crystal, symmetry, theory, result
Ba2Pd3Zn5, Ibam, r2SCAN meta-GGA, interband ε2 (3 eV) 7.2; interband ε2 (5 eV) 3.5
Ta6PtSb, Pm-3, r2SCAN meta-GGA, interband ε2 (0.5 eV) 72; interband ε2 (0.75 eV) 42; interband ε2 (1 eV) 37; interband ε2 (1.25 eV) 39; interband ε2 (1.5 eV) 34; interband ε2 (2 eV) 37
Sc3Au2 intermetallic, "P4/mbm, #127", r2SCAN meta-GGA, interband ε2 (3 eV) 9.0; interband ε2 (5 eV) 5.7
Sb1 Se4 Sr3, "I4/mmm, #139", r2SCAN+rVV10, interband ε2 (0.5 eV) 1.6; interband ε2 (0.75 eV) 0.40; interband ε2 (1 eV) 0.22; interband ε2 (1.25 eV) 0.12; interband ε2 (1.5 eV) 0.06; interband ε2 (2 eV) 0.02
Tm3Cu4Sn4, Immm, r2SCAN meta-GGA, interband ε2 (3 eV) 18; interband ε2 (5 eV) 8.5
ordered ScIn0.5Al0.5, "I4/mmm, #139", r2SCAN meta-GGA, interband ε2 (0.5 eV) 41; interband ε2 (0.75 eV) 28; interband ε2 (1 eV) 25; interband ε2 (1.25 eV) 16; interband ε2 (1.5 eV) 16; interband ε2 (2 eV) 17
Sc3Hf2Zn3 intermetallic, "Immm, #71", r2SCAN meta-GGA, interband ε2 (0.5 eV) 65; interband ε2 (0.75 eV) 35; interband ε2 (1 eV) 27; interband ε2 (1.25 eV) 24; interband ε2 (1.5 eV) 22; interband ε2 (2 eV) 18
Nb3Mo4Cr, P4/mmm, r2SCAN meta-GGA, interband ε2 (0.5 eV) 65; interband ε2 (0.75 eV) 40; interband ε2 (1 eV) 37; interband ε2 (1.25 eV) 37; interband ε2 (1.5 eV) 37; interband ε2 (2 eV) 29
Zr3Cu6Ga5 intermetallic, "Immm, #71", r2SCAN meta-GGA, interband ε2 (3 eV) 12; interband ε2 (5 eV) 12
RhPdB (rhodium palladium boride), "C2/m, #12", r2SCAN meta-GGA, interband ε2 (3 eV) 12; interband ε2 (5 eV) 6.5
SrCoNiAs2 (strontium cobalt nickel arsenide), "I-4m2, #119", r2SCAN meta-GGA, interband ε2 (3 eV) 6.3; interband ε2 (5 eV) 8.1
Pt6CuGa2 intermetallic, "P42/mnm, #136", r2SCAN meta-GGA, interband ε2 (3 eV) 12; interband ε2 (5 eV) 6.9